When tetragonal As4BeGe2Mg (space group #82) (keeping the MgBeSi2As4 lattice) is calculated with r²SCAN (remark: without LO-TO splitting), the highest phonon wavenumber at q = 0 (without LO–TO splitting) is 508 cm^-1.